{"formula": "W6Cr7", "sg": "R-3m", "xc": "PBE", "remark": "without LO-TO splitting", "highest phonon wavenumber at q = 0 (without LO–TO splitting) [cm^-1]": 392}
{"formula": "MnTiAsSb", "sg": "P3m1", "xc": "PBE", "remark": "without LO-TO splitting", "highest phonon wavenumber at q = 0 (without LO–TO splitting) [cm^-1]": 259}
{"formula": "PdAuCuSn2", "sg": "P3m1", "xc": "PET-OMAD-S (machine-learned potential)", "remark": "without LO-TO splitting", "highest phonon wavenumber at q = 0 (without LO–TO splitting) [cm^-1]": 214}
{"formula": "GeBiTe2", "sg": "R-3m", "xc": "PET-OMAD-S (machine-learned potential)", "remark": "without LO-TO splitting", "highest phonon wavenumber at q = 0 (without LO–TO splitting) [cm^-1]": 130}
{"formula": "Al5PAs3Sb", "sg": "R3m", "xc": "PBE", "remark": "without LO-TO splitting", "highest phonon wavenumber at q = 0 (without LO–TO splitting) [cm^-1]": 419}
{"formula": "CdSnPAs", "sg": "R3m", "xc": "PBEsol", "remark": "without LO-TO splitting", "highest phonon wavenumber at q = 0 (without LO–TO splitting) [cm^-1]": 279}
{"formula": "Y2Sc3AlN6", "sg": "C2/m", "xc": "PBE", "remark": "without LO-TO splitting", "highest phonon wavenumber at q = 0 (without LO–TO splitting) [cm^-1]": 614}
{"formula": "LiGaSe2", "sg": "I-42d", "xc": "MACE-MPA-0 (machine-learned potential)", "remark": "without LO-TO splitting", "highest phonon wavenumber at q = 0 (without LO–TO splitting) [cm^-1]": 328}
{"formula": "NbNiAl2", "sg": "I-4m2", "xc": "MACE-MPA-0 (machine-learned potential)", "remark": "without LO-TO splitting", "highest phonon wavenumber at q = 0 (without LO–TO splitting) [cm^-1]": 354}
{"formula": "CrMnSe2", "sg": "P-3m1", "xc": "PET-OMat-S (machine-learned potential)", "remark": "not the ground state; without LO-TO splitting", "highest phonon wavenumber at q = 0 (without LO–TO splitting) [cm^-1]": 213}
{"formula": "TiHfCN", "sg": "P4/mmm", "xc": "PBE", "remark": "without LO-TO splitting", "highest phonon wavenumber at q = 0 (without LO–TO splitting) [cm^-1]": 594}
{"formula": "ScNbSi2", "sg": "Pmc21", "xc": "PET-OMAD-S (machine-learned potential)", "remark": "without LO-TO splitting", "highest phonon wavenumber at q = 0 (without LO–TO splitting) [cm^-1]": 423}
{"formula": "HgZn2Se3", "sg": "Imm2", "xc": "PET-OMAD-S (machine-learned potential)", "remark": "without LO-TO splitting", "highest phonon wavenumber at q = 0 (without LO–TO splitting) [cm^-1]": 221}
{"formula": "In2Al3P2As3", "sg": "R3m", "xc": "LDA", "remark": "without LO-TO splitting", "highest phonon wavenumber at q = 0 (without LO–TO splitting) [cm^-1]": 432}
{"formula": "MnFeCoNi", "sg": "Pmm2", "xc": "MEAM (force field)", "remark": "without LO-TO splitting", "highest phonon wavenumber at q = 0 (without LO–TO splitting) [cm^-1]": 266}
{"formula": "FePdNi", "sg": "Imm2", "xc": "MACE-MPA-0 (machine-learned potential)", "remark": "without LO-TO splitting", "highest phonon wavenumber at q = 0 (without LO–TO splitting) [cm^-1]": 209}
{"formula": "InCu3O2", "sg": "R-3m", "xc": "SevenNet-0 (machine-learned potential)", "remark": "doubtful: it relaxed to a cell whose proportions differ from the given one's by over 8%; without LO-TO splitting", "highest phonon wavenumber at q = 0 (without LO–TO splitting) [cm^-1]": 572}
{"formula": "magnesium germanium nitride", "sg": "P3m1", "xc": "PET-OMat-S (machine-learned potential)", "remark": "without LO-TO splitting", "highest phonon wavenumber at q = 0 (without LO–TO splitting) [cm^-1]": 787}
{"formula": "TiNbAlC", "sg": "P-6m2", "xc": "PBE", "remark": "without LO-TO splitting", "highest phonon wavenumber at q = 0 (without LO–TO splitting) [cm^-1]": 640}
{"formula": "CdGeSe3", "sg": "R3m", "xc": "rVV10", "remark": "without LO-TO splitting", "highest phonon wavenumber at q = 0 (without LO–TO splitting) [cm^-1]": 198}
{"formula": "Cd2Hg2SeTe3", "sg": "P3m1", "xc": "PBEsol", "remark": "without LO-TO splitting", "highest phonon wavenumber at q = 0 (without LO–TO splitting) [cm^-1]": 167}
{"formula": "In3PAsSb", "sg": "Imm2", "xc": "PBE", "remark": "without LO-TO splitting", "highest phonon wavenumber at q = 0 (without LO–TO splitting) [cm^-1]": 273}
{"formula": "CoAl5", "sg": "P2/m", "xc": "PET-OMat-S (machine-learned potential)", "remark": "without LO-TO splitting", "highest phonon wavenumber at q = 0 (without LO–TO splitting) [cm^-1]": 395}
{"formula": "scandium orthoaluminate", "sg": "R3c", "xc": "MACE-MPA-0 (machine-learned potential)", "remark": "without LO-TO splitting", "highest phonon wavenumber at q = 0 (without LO–TO splitting) [cm^-1]": 694}
{"formula": "3R graphite (carbon)", "xc": "rev-vdW-DF2", "remark": "without LO-TO splitting", "highest phonon wavenumber at q = 0 (without LO–TO splitting) [cm^-1]": 1558, "measured": "C (diamond, Fd-3m): highest zone-centre phonon 1332 cm⁻¹ (single crystal, Raman)"}
{"formula": "MoGeSi", "sg": "I4mm", "xc": "PET-OMat-S (machine-learned potential)", "remark": "without LO-TO splitting", "highest phonon wavenumber at q = 0 (without LO–TO splitting) [cm^-1]": 336}
{"formula": "CoCdAs", "sg": "P4/nmm", "xc": "PBEsol", "remark": "without LO-TO splitting", "highest phonon wavenumber at q = 0 (without LO–TO splitting) [cm^-1]": 231}
{"formula": "FeCo2Pt", "sg": "Pmmm", "xc": "EAM (force field)", "remark": "without LO-TO splitting", "highest phonon wavenumber at q = 0 (without LO–TO splitting) [cm^-1]": 288}
{"formula": "IrCu2Al3", "sg": "Cmmm", "xc": "PET-MAD-S 1.6 (machine-learned potential)", "remark": "without LO-TO splitting", "highest phonon wavenumber at q = 0 (without LO–TO splitting) [cm^-1]": 340}
{"formula": "ScCu2InO4", "sg": "C2/m", "xc": "LDA", "remark": "without LO-TO splitting", "highest phonon wavenumber at q = 0 (without LO–TO splitting) [cm^-1]": 702}
{"formula": "IrPdGe", "sg": "P4/nmm", "xc": "PBE", "remark": "without LO-TO splitting", "highest phonon wavenumber at q = 0 (without LO–TO splitting) [cm^-1]": 271}
{"formula": "Co2Cu", "sg": "I4/mmm", "xc": "PBE", "remark": "without LO-TO splitting", "highest phonon wavenumber at q = 0 (without LO–TO splitting) [cm^-1]": 261}